Computed values

1. the intermediate in the aqueous cleavage of the Si-C bond of SiF3-C(SiH3)3 (a cluster model of SiC or SiCO) by HF, 3 further explicit waters, etchant at 1 mol/L, associative path; at this point: adduct: B3LYP-D4/C-PCM Si-C distance (bond to the leaving group) 1.877 Å
2. the gas-phase ligand exchange SiF3CH2CH3 + Zn(C2H5)2 → SiF2(CH2CH3)2 + Zn(C2H5)F: ωB97X-D3(BJ) Si-C distance (new bond in the first product) 1.85 Å, Si-C Mayer bond order (new bond in the first product) 1.10, Hirshfeld charge on the Si in the first product 0.50 e, Zn-F distance (new bond in the second product) 1.76 Å, Zn-F Mayer bond order (new bond in the second product) 0.79, Hirshfeld charge on the Zn in the second product 0.56 e
3. reactant complex of the gas-phase reaction Ru(C2H5)Cp(CO)2 + SiCl(OSiH3)3 → Ru(C2H5)Cl(CO)2 + Si(OSiH3)3(cyclo[CHCHCHCHCH]), singlet; second reactant: a molecular model of a chloride; surface modeled: silica: ωB97X-D3(BJ) Si-C distance (bond that the reaction forms) 4.32 Å, Si-C Mayer bond order (bond that the reaction forms) 0.00